Calculated properties

MS2 predicts that a neutral H interstitial in SrBPO5 in P3121 (24-atom cell) has a net spin moment of the cell of 1 μB.
hybrid DFT (HSE06) gives a S substitutional on Ge in cubic magnesium germanide (doped with 12.5% sulfur) (remark: doubtful) a net spin moment of the cell of 0.000 μB.
DFT (r2SCAN) gives a Sb substitutional on Zn in Sr2ZnO2I2 in C2/m (substituted fraction x = 1/6) a net spin moment of the cell of 1 μB and a largest spin moment on one atom of 0.162 μB.
PBEsol+U predicts that a neutral Ag monovacancy in CoAg3C6N6 in P-31m (supercell size: 32 atoms) has a net spin moment of the cell of 1 μB and a largest spin moment on one atom of 0.243 μB.